Simulation summary

DFT (r2SCAN) gives chalcopyrite CdGeP2 (I-42d) (+1% biaxial strain in the (001) plane) a wavenumber of the lowest-lying optical phonon at the Brillouin zone centre (negative if imaginary) of 65.13 cm-1.

DFT (r2SCAN) predicts that Ba2TlIO6 (R-3) (remark: without LO-TO splitting) has a highest-frequency Γ mode without LO–TO splitting of 654 cm-1.

HSE06+BSE predicts that Al4GaN5 (Immm) (-3.6% (001) biaxial strain, out-of-plane dimension fixed) has a n(589 nm) with excitonic effects of 2.286.

hybrid DFT (HSE06) predicts that AuSn2 (Pnnm) (remark: without LO-TO splitting) has a highest-frequency Γ mode without LO–TO splitting of 169 cm-1.